First-principles data

| formula | space group | functional | V/N [Å^3/atom] |
|---|---|---|---|
| Rb3CrF6 | Fm-3m | r²SCAN+rVV10 | 18.0 |
| Zr2VSe6 | C2/m | HSE06+D3(BJ) | 23.1 |
| Al2Co3NiPt4 | Amm2, orthorhombic | DFT-HSE06 | 13.6 |
| AsBa2La2Sb | Cmcm, orthorhombic | HSEsol | 35.0 |